First-principles data

vdW-DF2 run on TiSn2PtSe8 in P1, neutral missing selenium atom (site 3 of 8), relative to the pure elements, supercell of 24 atoms (remark: doubtful: it includes the strain energy of another functional's geometry) finished: formation energy E_f = 0.54 eV
DFT-HSE06 run on RhAgTe4 in P2/m, antimony replacing silver, 1 out of 4 (remark: doubtful: it includes the strain energy of another functional's geometry) finished: substitution energy = 0.21 eV
DFT-PBEsol run on ZrTiPd2Si4 in Pm, germanium replacing silicon (site 4 of 4), Ge doping level: 6.25% finished: mean density of states in a window of roughly ±0.4 eV centred on E_F = 0.449 states/eV per atom
DFT-r2SCAN run on KNaS in Pnma, Br substituting for S, 1 in 8 finished: substitution energy = 1.35 eV
DFT-HSE06 run on Cu4Sn3Bi in Pmm2, lead replacing bismuth, 1 out of 4 finished: mean density of states in a window of roughly ±0.4 eV centred on E_F = 0.306 states/eV per atom
DFT-HSE06 run on La5Si3O in P63/mcm, Cl substituting for O, 1 in 4 finished: mean density of states in a window of roughly ±0.4 eV centred on E_F = 0.475 states/eV per atom
DFT-PBEsol run on ZrVS4 in Pc, (010) surface, 6.0 Å film finished: CBM depth below vacuum = 5.35 eV
DFT-HSE06 run on MgSc3Pd2, (110)-cut slab, ~12 Å thick, outermost Mg replaced by Li finished: work function = 3.42 eV
vdW-DF2 run on Hf5TiN6 in R32 finished: mean density of states in a window of roughly ±0.4 eV centred on E_F = 0.294 states/eV per atom
r²SCAN50 run on anti-ReO3 Cu3N, sodium replacing copper, 1 out of 24 finished: computed width of the largest electronic gap close to E_F = 3.419 eV, computed electronic gap between occupied and empty levels = 3.419 eV; vs measured: undoped Cu3N (anti-ReO3, Pm-3m): optical gap = 1.92 eV (UV-vis absorption)
DFT-HSE06 run on Li3NbO4 in P2/c, lead replacing lithium (site 2 of 3), 1 out of 12 finished: substitution energy = 6.18 eV
DFT-HSE06 run on Rb2AgAuH6(100) surface in I4/mmm, 8.7 Å slab finished: vertical distance between the film's topmost and bottommost nuclei = 8.430 angstrom, shortest nearest-neighbor distance = 1.627 angstrom
r²SCAN+SOC run on Mo5B3 in Fmmm, sulfur replacing boron (10-fold site), 1 out of 12 finished: mean density of states in a window of roughly ±0.4 eV centred on E_F = 0.532 states/eV per atom
DFT-r2SCAN run on IrPt3Ni3 in R-3 finished: formation energy per atom = -0.02 eV atom⁻¹
DFT-PBEsol run on Y2MnGa3(10-10) surface in P6_3/mmc, 9.5 Å slab finished: surface energy σ = 1.28 J/m²
DFT-PBEsol run on Ti4MoRh3 in P4/mmm finished: mean density of states in a window of roughly ±0.4 eV centred on E_F = 0.916 states/eV per atom
DFT-PBEsol run on MoCoNi2Si5 in Imm2, (100) surface, 7.6 Å film finished: work function = 4.62 eV
DFT-HSE06 run on AlSnS2(11-20) surface in R-3m, 5.2 Å slab finished: computed E_g = 0.00 eV
optB88-vdW run on Ca2BiSb in R3m, neutral bismuth self-interstitial, 32-atom host supercell finished: mean density of states in a window of roughly ±0.4 eV centred on E_F = 0.292 states/eV per atom
r²SCAN+D3(BJ) run on Mg2Ga2S5 in C2/m finished: unit-cell edge length a = 6.370 angstrom, lattice parameter b = 3.684 angstrom, c-axis lattice parameter = 15.16 angstrom, ρ = 3.253 g/cc, average nearest-neighbor distance ⟨d_NN⟩ = 2.335 angstrom, mean interatomic distance between gallium and its 4 nearest neighbouring atoms = 2.303 angstrom
DFT-PBEsol run on Nb2Ru7Al5 in P2/m, neutral Ru vacancy (site 1 of 4), 28-atom cell, from the pure elements finished: formation energy E_f = 1.81 eV
vdW-DF3-opt2 run on MgGa12 in Im-3 finished: mean density of states in a window of roughly ±0.4 eV centred on E_F = 0.405 states/eV per atom
optB86b-vdW run on Zr4SnSe5Te5 in P3m1, bismuth replacing tellurium (site 5 of 5), 1 out of 15 (remark: doubtful: it includes the strain energy of another functional's geometry) finished: substitution energy = 1.57 eV
DFT-HSE06 run on Nb5W2Mo5 in C2/m, neutral missing niobium atom (next to 6 Mo, 6 Nb and 2 W), relative to the pure elements, supercell of 36 atoms (remark: doubtful: it includes the strain energy of another functional's geometry) finished: formation energy E_f = 4.59 eV